Calculated properties

HSE06 predicts that zinc-blende TiC has a theoretical energy band gap of 1.18 eV.

PBE+D3(BJ) predicts that trigonal HfReS2Se2 in P3m1, trigonal has a theoretical energy band gap of 0.00 eV.